DFT results

crystal	symmetry	system	functional	remark	result
Mn₂FePtPd₂	#99	+1.5% axial strain in the [110] direction	GGA-PBEsol	not the ground state	magnetic moment 2.00 μB/atom
Mn₃Fe₂Co₂	#160	-	SevenNet-0 (machine-learned potential)	without LO-TO splitting	highest zone-center phonon 305 cm-1
Al₃B₂Sb₅	#119	-3% (001) biaxial strain	PET-MAD-S 1.6+D3(BJ) (machine-learned potential)	-	volume 23.3 Å³/atom
Sc₄PdPt₂Ga	#166	-0.75% axial strain in the [0001] direction	HSE	-	density of states within about 0.2 eV of the Fermi level 0.464 states/eV per atom; energy relative to the unstrained cell 0.470 meV/atom; uniaxial stress, positive in tension -1.175 GPa